Formula; Case; Functional; Remark; Result
adsorbed SiH3SiH2SiH2 on Co/Si-terminated CoSi(100); -; r2SCAN+rVV10//rev-vdW-DF2; "the same calculation in rev-vdW-DF2 missed its lab check; an adsorbate has partly split; some starts fell apart, so it may be short-lived; the slab's lower magnetic state isn't used"; formation energy relative to SiH4(g) and H2(g) -3.95 eV
ferroelectric lithium tantalate; Zn at the Ta position (ZnTa); DD-RSH-CAM; this charge state isn't settled; "shortest Zn–O bond length, q = -3 2.02 angstrom; displacement of Zn from the lattice site in charge state -3 0.03 angstrom"
YAG garnet; Ta at the Y position (TaY); DD-RSH-CAM; "the carriers may be the host's own; a charge may not be stable"; minimum stable charge q_min -1 e
amorphous indium gallium zinc oxide with an atomic ratio of In:Ga:Zn = 1:1:4; "Zn atom (bonded to 5 O; to 4 O without the defect; 2.63 Å from the defect) at interstitial H (charge +1; as a hydroxyl; nearest metals Ga at 2.5 Å, Zn at 2.5 Å, Zn at 2.5 Å, Zn at 2.6 Å and Zn at 2.9 Å)"; r2SCAN; "such values missed their lab check; a learned potential made the glass"; "⁶⁷Zn NMR quadrupolar coupling parameter C_Q 18.5 MHz; EFG tensor asymmetry 0.69"
dissociative electron attachment to gas-phase SiFBrI2 yielding SiBrI2⁻ + F; -; B2GP-PLYP-D3(BJ)//ωB97X-D3(BJ); not checked against measurements; Eth (thermochemical, 0 K) 3.01 eV
Mo growth on Mo(111) by thermal ALD, half-cycle A: MoO2Cl2, half-cycle B: H2O; doses: 10 Pa for 2 s then 100 Pa for 10 s, with 5 s purges; a mean-field microkinetic model on RPBE//rev-vdW-DF2 (worse than guessing on published processes); "this model missed its lab check; no growth of Mo, with solid Mo4O11 favoured; that may be false, as this functional puts deposition too far uphill"; net Mo growth per cycle at 400 °C 0.00 atoms/nm²
β-phase Si3N4 (0001) surface with areal densities of 6.0 NH2/nm² and 6.0 NH/nm²; band of the symmetric C-H stretch of CH3 bonded to C (3 modes per cell) at the reacting site after the step N-H* + Hf(NEtMe)4 → N-Hf(NEtMe)3* + HNEtMe, slab model with a cell area of 1.5 nm²; PBEsol; "not checked against measurements; the product may have lower forms"; IR band intensity per simulation cell (electric field along the surface normal) 17 km/mol
perovskite CaTiO3 with 2 Ta for Ti and 1 Ca vacancy in 8 formula units; lowest arrangement found, stress-free, space group P1, pseudocubic axes a ≤ b ≤ c, single domain at 0 K and fixed strain; LDA; "the same calculation in r2SCAN+rVV10 missed its lab check; the cell is polar, so this may be a frozen ferroelectric's response; r2SCAN+rVV10 overestimates undoped CaTiO3's permittivity"; "minimum principal static relative permittivity 53.2; middle eigenvalue of the static dielectric tensor 91.0; largest principal static dielectric constant 99.5"
Si-terminated bare CoSi2(111) surface (outermost trilayer Si-Co-Si); "surface Co atom (bonded to 7 Si, and to C of the adsorbate; 0.3 Å below the adsorbate-free surface's top heavy atom) beside reacted W(CO)6 (split into C5O5W (on Co and Si) and CO (on Co)), θ = 0.91 nm⁻²"; r2SCAN+rVV10; other products may be lower; "distance from Co to its nearest bonded Si neighbour 2.31 angstrom; max. Co-Si bond distance 2.58 angstrom; cobalt–carbon bond distance to the adsorbate 1.73 angstrom"
uncovered W(110) compared with a SiOCH surrogate, methylated amorphous SiO2 carrying 2.8 Si-bound CH3 and 1.4 OH per nm²; "initial uptake of tetrakis(dimethylamido)hafnium after the inhibitor acetylacetone (enol) (100 Pa; a layer with a one-molecule gap in each cell wherever it stays), P_prec = 10 Pa"; transition-state theory on optB88-vdW//r2SCAN+rVV10 (no better than guessing on published processes); "r2SCAN+rVV10 missed its lab check on sticking probabilities; first steps on ideal surfaces, not a film's selectivity; one patch of a glass that a learned potential made; the slab may have a lower form; this approach missed its lab check on selectivity; uptake on SiOCH may be too high; uptake on W(110) is rough"; "log10 of the W(110)/SiOCH uptake rate ratio at 150 °C -3.6; log10 of the W(110)/SiOCH uptake rate ratio at 250 °C -4.9; log10 of the W(110)/SiOCH uptake rate ratio at 350 °C -5.8"
gas-phase dissociative ionization e⁻ + SiMe3(nBu) → SiMe3⁺ + nBu + 2 e⁻; -; PBE0-D3(BJ)//ωB97X-D3(BJ); not checked against measurements; Eth (thermochemical, 0 K) 9.86 eV
H2PO4⁻-assisted hydrolysis of the Si–N bond in SiF3-N(SiH3)2 (a silicon nitride cluster model) in aqueous solution; 3 added explicit waters, c(etchant) = 1 mol/L, along the associative path; PBE0-D3(BJ)/SMD//B3LYP-D4; this method missed its lab check; "Gibbs energy ΔG at 25 °C of the third intermediate (an adduct) referenced to infinitely separated reactants -10.0 kJ/mol; Gibbs free energy change at 25 °C from the separated reactants to transition state 4 (H-transfer step) 17.0 kJ/mol; G(INT4, adduct) − G(separated reactants) at 25 °C 9.3 kJ/mol; ΔGPC relative to isolated reactants (T = 25 °C) -28.5 kJ/mol"